DFT results

With a mean-field microkinetic model on rev-vdW-DF2 (worse than guessing on published processes), we obtain for the thermal ALD cycle ScBr3 → purge → Al(CH3)2Cl → purge → H2 → purge for Al3Sc on the Al/Sc-terminated (111) surface of Al3Sc (doses: 10 Pa for 2 s then 100 Pa for 10 s then 100 Pa for 10 s, with 5 s purges) (remark: this model missed its lab check; saturation is unsure, as dense layers rebuild the surface; no growth of Al3Sc, with solid C favoured; that may be false, as this functional puts deposition too far uphill; not yet steady; growth may be false, as a reactant would probably just condense) a net Al growth per cycle (100 °C) of 0.052 atoms/nm², a net Sc growth per cycle (100 °C) of 0.00 atoms/nm², a net Al growth per cycle (200 °C) of 0.067 atoms/nm² and a net Sc growth per cycle (200 °C) of 0.026 atoms/nm².
With a mean-field microkinetic model on optB88-vdW//rev-vdW-DF2 (worse than guessing on published processes), we obtain for thermal ALD of RuAl on Al-terminated RuAl(100) from RuCp2, then Al(C2H5)3 (doses: 10 Pa for 2 s then 100 Pa for 10 s, with 5 s purges) (remark: this model missed its lab check; the model has no sink for the precursor's carbon, so any that stays limits growth; the cycles deposit an excess of the co-reactant's metal; the co-reactant alone keeps depositing its own metal) a net Al growth per cycle (200 °C) of 69 atoms/nm² and a net Ru growth per cycle (200 °C) of 0.049 atoms/nm².
Calculations on the thermal RhAl ALD sequence [RhCl(CO)2]2/purge/AlI3/purge/H2/purge on Al/Rh-terminated RhAl(110) (doses: 10 Pa for 2 s then 100 Pa for 10 s then 100 Pa for 10 s, with 5 s purges) with a mean-field microkinetic model on r2SCAN+rVV10//rev-vdW-DF2 (worse than guessing on published processes) (remark: this model missed its lab check; growth from the precursor alone may be false; the model has no sink for the precursor's carbon, so any that stays limits growth; self-limited growth) yield a net Al growth per cycle (200 °C) of 2.2 atoms/nm², a net Rh growth per cycle (200 °C) of 2.2 atoms/nm², a net Al growth per cycle (300 °C) of 8.0 atoms/nm² and a net Rh growth per cycle (300 °C) of 8.1 atoms/nm².
With a mean-field microkinetic model on RPBE//rev-vdW-DF2 (worse than guessing on published processes), we obtain for thermal ALD of TiAl on Al-terminated γ-TiAl(110) from Ti(CH3)Cl3, then Al(CH3)3, then H2 (doses: 10 Pa for 2 s then 100 Pa for 10 s then 100 Pa for 10 s, with 5 s purges) (remark: this model missed its lab check; growth from the precursor alone may be false; the model has no sink for the precursor's carbon, so any that stays limits growth; saturation is unsure, as dense layers rebuild the surface; the cycles deposit an excess of the co-reactant's metal, with solid C favoured; the co-reactant alone keeps depositing its own metal; the precursor alone deposits more if its residues can form a compound) a net Al growth per cycle (400 °C) of 1.7 atoms/nm² and a net Ti growth per cycle (400 °C) of 0.00 atoms/nm².
Calculations on thermal ALD of CoAl on Al/Co-terminated CoAl(110) from CoCp2, then Al(CH3CH(CH2)CH3)3 (doses: 10 Pa for 2 s then 100 Pa for 10 s, with 5 s purges) with a mean-field microkinetic model on RPBE//rev-vdW-DF2 (worse than guessing on published processes) (remark: this model missed its lab check; the model has no sink for the precursor's carbon, so any that stays limits growth; no growth of CoAl, with solid C favoured; that may be false, as this functional puts deposition too far uphill; not yet steady) yield a net Al growth per cycle (400 °C) of 0.00 atoms/nm² and a net Co growth per cycle (400 °C) of 0.00 atoms/nm².
Calculations on thermally activated ALD of Al3Ta on aluminum-terminated Al3Ta(110) with TaI5 in the first half-cycle and Al(CH3CH(CH2)CH3)3 in the second (doses: 10 Pa for 2 s then 100 Pa for 10 s, with 5 s purges) with a mean-field microkinetic model on r2SCAN+rVV10//rev-vdW-DF2 (worse than guessing on published processes) (remark: this model missed its lab check; growth from the precursor alone may be false; saturation is unsure, as dense layers rebuild the surface; the cycles deposit an excess of the co-reactant's metal, off the film's composition; the amount may depend on the film's assumed reach; the co-reactant alone keeps depositing its own metal) yield a net Al growth per cycle (400 °C) of 3.9e+06 atoms/nm² and a net Ta growth per cycle (400 °C) of 4.0 atoms/nm².
With a mean-field microkinetic model on rev-vdW-DF2 (worse than guessing on published processes), we obtain for thermal ALD of CuAl2 on Al-terminated θ-CuAl2(001) from [CuCl]3, then Al(CH3)2Cl, then H2 (doses: 10 Pa for 2 s then 100 Pa for 10 s then 100 Pa for 10 s, with 5 s purges) (remark: this model missed its lab check; growth from the precursor alone may be false; saturation is unsure, as dense layers rebuild the surface; self-limited growth, off the film's composition, with solid C favoured) a net Al growth per cycle (400 °C) of 1.4 atoms/nm² and a net Cu growth per cycle (400 °C) of 1.4 atoms/nm².